DFT results

crystal  space group  system  method  remark  result
GaN(0001) with its top Ga layer fully capped by OH and H₂O in a 3:1 ratio  -  C atom (in C5HF6O2, which has no bond to the surface; bonded to H and 2 C) of reacted hexafluoroacetylacetone (enol) (split into C5HF6O2 (with no bond to the surface) and H (on O)), at a coverage of 0.95/nm²  r2SCAN ΔSCF on r2SCAN+rVV10 geometries  not checked against measurements; the slab has an unscreened polarization field; the surface is metastable, as it has a lower form; other products may be lower  chemical shift ΔEb of the C 1s binding energy relative to the C site bonded to H and 2 C in gas-phase hfacH -2.34 eV; initial-state part of the C 1s shift (relative to C bonded to H and 2 C in gaseous Hhfac) -1.19 eV; final-state (screening) part of the C 1s shift (relative to C bonded to H and 2 C in gaseous Hhfac) -1.15 eV
α-cristobalite SiO2(101) with 4.9 single silanols per nm²  -  C atom (in C6H20HfLaN3O2; bonded to 3 H and N; one of 5 alike) of the adsorbed product of the step La-O-H* + Hf(NMe2)4 → La-O-Hf(NMe2)3* + HNMe2 (earlier: LaCp3 binds at O-H and loses Cp as CpH, then H2O replaces the grafted group's Cp with OH, releasing CpH (twice)), coverage 0.61 per nm²  r2SCAN ΔSCF on r2SCAN+rVV10 geometries  not checked against measurements; the product may have lower forms  C 1s core-level shift (CLS) vs. C bonded to 3 H and N in gas-phase TDMAH, averaged over 8 such atoms 0.20 eV; ΔEIS(C 1s) relative to C bonded to 3 H and N in gaseous Hf(NMe2)4, averaged over 8 such atoms 0.72 eV; screening (final-state) component of the C 1s XPS shift relative to the 8-atom average for C bonded to 3 H and N in free Hf[N(CH3)2]4 molecules -0.52 eV
adsorbate-free Al(111)  -  C atom (bonded to H and 2 C) of intact adsorbed hexafluoroacetylacetone (enol), at a coverage of 0.91/nm²  r2SCAN ΔSCF on r2SCAN+rVV10 geometries  not checked against measurements  core-level C 1s binding-energy shift (relative to C bonded to H and 2 C in gaseous Hhfac, after adding the adsorbate-free surface's work function) -3.17 eV; initial-state part of the C 1s shift (relative to C bonded to H and 2 C in gaseous Hhfac, after adding the adsorbate-free surface's work function) -0.76 eV; final-state (screening) part of the C 1s shift (relative to C bonded to H and 2 C in gaseous Hhfac, after adding the adsorbate-free surface's work function) -2.41 eV
bare (1̄11) surface of monoclinic HfO₂  -  C atom (in C2H6N; bonded to 3 H and N; one of 2 alike) of the adsorbed product of the step SiH(NMe2)3 → SiH(NMe2)2* + NMe2*, at a coverage of 0.76/nm²  PBEsol ΔSCF on r2SCAN+rVV10 geometries  not checked against measurements; the product may have lower forms  EB(C 1s) − EB(C 1s, C bonded to 3 H and N in gas-phase SiH(NMe2)3) -1.07 eV
amorphous Al2O3 with 7.2 OH per nm²  -  C atom (in C12H31MoN4; bonded to N and 3 C; one of 2 alike) of reacted Mo(NtBu)2(NMe2)2 (turned into C12H31MoN4 (with H from the slab, on O)), coverage 0.45 per nm²  r2SCAN ΔSCF on r2SCAN+rVV10 geometries  not checked against measurements; one small patch, and a learned potential made the glass; the surface is metastable, as it has a lower form; other products may be lower  core-level C 1s binding-energy shift (relative to C bonded to N and 3 C in gaseous Mo(NtBu)2(NMe2)2) 0.50 eV; initial-state part of the C 1s shift (relative to C bonded to N and 3 C in gaseous Mo(NtBu)2(NMe2)2) 0.98 eV; final-state (screening) part of the C 1s shift (relative to C bonded to N and 3 C in gaseous Mo(NtBu)2(NMe2)2) -0.48 eV
bare Mo(110)  -  C atom (bonded to 2 H, C and Si) of intact adsorbed Si(nPr)(OMe)3, coverage 0.65 per nm²  RPBE ΔSCF on r2SCAN+rVV10 geometries  not checked against measurements; at best metastable, as a reacted form is lower; the hole is probably overscreened in this small cell; a charge-transfer final state, so the main line may lie higher  core-level C 1s binding-energy shift (relative to C bonded to 2 H, C and Si in gaseous Si(nPr)(OMe)3, after adding the adsorbate-free surface's work function) 0.62 eV
diamond (C)  -  defect pair of substitutional magnesium and substitutional tin, charge 0, atom: C with 3 C at 1.49 to 1.61 Å, 1 Mg at 1.85 Å and 1 Sn at 2.32 Å, 1.8 Å from the defect  r2SCAN ΔSCF  such values missed their lab check; one k-point can split like atoms by about 0.3 eV  C 1s binding energy shift with respect to the pristine bulk -1.78 eV; initial-state C 1s binding-energy shift with respect to the pristine crystal -1.55 eV; final-state contribution to the C 1s core-level shift relative to the perfect crystal -0.23 eV
bare Ir(111)  -  C atom (in C6H14NSi; bonded to 3 H and C; one of 4 alike) of reacted SiH3(NiPr2) (split into C6H14NSi (on Ir) and 3 × H (on Ir)), coverage 0.98 per nm²  RPBE ΔSCF on r2SCAN+rVV10 geometries  not checked against measurements; other products may be lower; the hole is probably overscreened in this small cell; a charge-transfer final state, so the main line may lie higher  vacuum-referenced C 1s binding-energy shift (work function of the adsorbate-free surface added) vs. gas-phase SiH₃(NiPr₂) (C bonded to 3 H and C) -0.18 eV
β-Si3N4(0001) with 6.0 NH2 and 6.0 NH per nm²  -  C atom (in a molecule with no bond to the surface; bonded to 3 H and C; one of 6 alike) of intact adsorbed 2,2,6,6-tetramethyl-3,5-heptanedione (enol), coverage 0.67 per nm²  HSE06 ΔSCF on r2SCAN+rVV10 geometries  not checked against measurements  core-level C 1s binding-energy shift (relative to C bonded to 3 H and C in gaseous Hthd, a mean over 6 such atoms) -1.15 eV
cubic InP  F4̄3m, #216  defect pair of a carbon-for-phosphorus substitution and a carbon-for-phosphorus substitution, charge +2, atom: C with 1 C at 1.26 Å and 1 In at 2.32 Å, part of the defect  r2SCAN ΔSCF  such values missed their lab check; one k-point can split like atoms by about 0.3 eV  C 1s core-level shift with respect to C_P in the -1 charge state 2.26 eV; initial-state C 1s binding-energy shift with respect to the C_P defect with charge -1 1.50 eV; final-state contribution to the C 1s core-level shift relative to C on the P site in charge state -1 0.76 eV
monoclinic ZrO₂  -  defect pair of a carbon-for-oxygen substitution and a strontium-for-zirconium substitution, charge -2, on the O site with 4 Zr at 2.15 to 2.27 Å, atom: C with 1 O at 1.55 Å, 3 Zr at 2.09 to 2.33 Å and 1 Sr at 2.54 Å, part of the defect  HSE06 ΔSCF on r2SCAN geometries  such values missed their lab check  C 1s binding energy minus that of interstitial carbon in charge state +4 -10.33 eV
adsorbate-free Ru(0001)  -  C atom (in C9H15Pt; bonded to 3 H and Pt; one of 3 alike) of the adsorbed product of the step Pt(MeCp)Me3 → C9H15Pt* + H* (Pt(MeCp)Me3 dissociates at a C-H bond of the ring's methyl), at a coverage of 0.99/nm²  r2SCAN ΔSCF on r2SCAN+rVV10 geometries  not checked against measurements; the product may have lower forms; a charge-transfer final state, so the main line may lie higher  C 1s XPS chemical shift vs. C bonded to 3 H and Pt in gas-phase (MeCp)PtMe3 (adsorbate-free surface work function added) 0.25 eV